First-principles data

Crystal	System	Method	Remark	Defect-induced increase in the s-electron population of the atom's sphere
amorphous phase of In-Ga-Zn-O with 1:4:1 cation stoichiometry	Ga atom (with a share of the trapped electrons; neighbours O at 1.94, 1.94, 1.95 and 2.22 Å; nearest metal Ga at 2.42 Å; 1.72 Å from the defect) at an O vacancy (charge 0; the missing O was bonded to 3 Ga; nearest metals Ga at 1.2 Å, Ga at 1.7 Å, Ga at 3.0 Å, Zn at 3.1 Å and Ga at 3.5 Å)	r2SCAN meta-GGA	a learned potential made the glass	0.11
amorphous In-Ga-Zn oxide (In:Ga:Zn = 10:1:1)	In atom (with a share of the trapped electrons; neighbours O at 2.10, 2.20, 2.24 and 2.26 Å; nearest metal In at 2.75 Å; 2.78 Å from the defect) at an O vacancy holding one H (charge -1; as H on metal; the missing O was bonded to 4 In; nearest metals In at 2.0 Å, In at 2.4 Å, Zn at 2.6 Å, In at 2.8 Å and In at 2.8 Å)	r2SCAN meta-GGA	a learned potential made the glass; it may ionize in a larger cell; metals trap two of the electrons, and in HSE06 such forms are almost never as stable as charge +1; includes a lasting rearrangement of the glass	0.17
amorphous In-Ga oxide (In:Ga = 2:1)	Ga atom (with a share of the trapped electrons; neighbours O at 1.86, 1.88 and 1.89 Å; nearest metal In at 2.86 Å; 1.56 Å from the defect) at an O vacancy (charge 0; the missing O was bonded to 2 In and 1 Ga; nearest metals Ga at 1.6 Å, In at 1.9 Å, In at 2.6 Å, Ga at 3.1 Å and In at 3.6 Å)	r2SCAN meta-GGA	a learned potential made the glass	0.07
amorphous In-Ga-Zn oxide (In:Ga:Zn = 1:1:4)	Ga atom (with a share of the trapped electrons; neighbours O at 1.86, 1.88 and 2.05 Å; nearest metal Zn at 2.41 Å; 2.38 Å from the defect) at an O vacancy holding one H (charge -1; as H on metal; the missing O was bonded to 2 Ga and 2 Zn; nearest metals Zn at 1.3 Å, Ga at 1.9 Å, Ga at 2.4 Å, Zn at 2.5 Å and Zn at 2.9 Å)	r2SCAN meta-GGA	a learned potential made the glass; metals trap two of the electrons, and in HSE06 such forms are almost never as stable as charge +1	0.14
amorphous InGaZnO4 (cooled at 3 K/ps)	In atom (with a share of the trapped electrons; neighbours O at 2.09, 2.17 and 2.18 Å; nearest metal In at 2.84 Å; 2.15 Å from the defect) at an O vacancy holding one H (charge -1; as H on metal; the missing O was bonded to 2 In and 2 Zn; nearest metals In at 1.7 Å, Zn at 1.9 Å, In at 2.1 Å, Zn at 2.4 Å and Ga at 3.4 Å)	r2SCAN meta-GGA	a learned potential made the glass; it may ionize in a larger cell; metals trap two of the electrons, and in HSE06 such forms are almost never as stable as charge +1	0.18
amorphous gallium zinc oxide with an atomic Ga:Zn ratio of 1:2	Zn atom (with a share of the trapped electrons; neighbours O at 1.90, 1.99 and 2.29 Å; nearest metal Zn at 2.40 Å; 1.69 Å from the defect) at an O vacancy (charge 0; the missing O was bonded to 1 Ga and 3 Zn; nearest metals Zn at 1.7 Å, Zn at 1.8 Å, Zn at 1.9 Å, Ga at 3.0 Å and Zn at 3.2 Å)	r2SCAN meta-GGA	a learned potential made the glass; includes a lasting rearrangement of the glass	0.07
amorphous indium zinc oxide with an atomic In:Zn ratio of 1:3	Zn atom (with a share of the trapped electrons; neighbours O at 1.98, 2.03 and 2.08 Å; nearest metal Zn at 2.49 Å; 2.49 Å from the defect) at interstitial H (charge -1; as a hydroxyl; nearest metals Zn at 2.2 Å, Zn at 2.4 Å, Zn at 2.5 Å, Zn at 2.5 Å and Zn at 2.6 Å)	r2SCAN meta-GGA	a learned potential made the glass; it may ionize in a larger cell; metals trap two of the electrons, and in HSE06 such forms are almost never as stable as charge +1	0.08
amorphous gallium zinc oxide with an atomic Ga:Zn ratio of 2:1	Ga atom (with a share of the trapped electrons; neighbours O at 1.86, 1.94 and 1.95 Å; nearest metal Ga at 2.53 Å; 1.42 Å from the defect) at an O vacancy with one H 2.6 Å away (charge -1; as H on metal; the missing O was bonded to 3 Ga; the metals nearest to the vacant site are Ga at 1.4 Å, Ga at 1.6 Å, Ga at 2.2 Å, Ga at 3.4 Å and Zn at 3.4 Å)	r2SCAN meta-GGA	a learned potential made the glass; metals trap two of the electrons	0.10
amorphous In-Ga oxide (In:Ga = 1:1)	Ga atom (with a share of the trapped electrons; neighbours O at 1.87, 2.08 and 2.11 Å; nearest metal In at 2.96 Å; 3.32 Å from the defect) at an O vacancy holding one H (charge -1; as H on metal; the missing O was bonded to 3 In and 1 Ga; nearest metals Ga at 1.9 Å, In at 2.4 Å, In at 2.6 Å, In at 2.7 Å and In at 3.1 Å)	r2SCAN meta-GGA	a learned potential made the glass; it may ionize in a larger cell; metals trap two of the electrons, and in HSE06 such forms are almost never as stable as charge +1; includes a lasting rearrangement of the glass	0.26
amorphous Ga-Zn oxide (Ga:Zn = 1:1)	Zn atom (with a share of the trapped electrons; neighbours O at 1.97, 2.11 and 2.30 Å; nearest metal Ga at 2.44 Å; 2.33 Å from the defect) at interstitial H (charge -1; as a hydroxyl; nearest metals Zn at 2.2 Å, Zn at 2.3 Å, Ga at 2.4 Å, Ga at 2.5 Å and Zn at 2.6 Å)	r2SCAN meta-GGA	a learned potential made the glass; metals trap two of the electrons; includes a lasting rearrangement of the glass	0.09
amorphous phase of In-Ga-Zn-O with 3:2:1 cation stoichiometry	In atom (with a share of the trapped electrons; neighbours O at 2.16, 2.18, 2.22, 2.33 and 2.50 Å; nearest metal In at 2.90 Å; 1.94 Å from the defect) at an O vacancy (charge 0; the missing O was bonded to 3 In; nearest metals In at 1.9 Å, In at 1.9 Å, In at 2.5 Å, In at 3.0 Å and Ga at 3.4 Å)	r2SCAN meta-GGA	a learned potential made the glass	0.09
amorphous indium zinc oxide with an atomic In:Zn ratio of 1:5	In atom (with a share of the trapped electrons; neighbours O at 2.14, 2.20, 2.33, 2.37 and 2.43 Å; nearest metal Zn at 2.90 Å; 1.94 Å from the defect) at an O vacancy (charge 0; the missing O was bonded to 2 In and 2 Zn; nearest metals Zn at 1.7 Å, In at 1.9 Å, In at 2.3 Å, Zn at 2.3 Å and Zn at 2.9 Å)	r2SCAN meta-GGA	a learned potential made the glass; it may ionize in a larger cell	0.09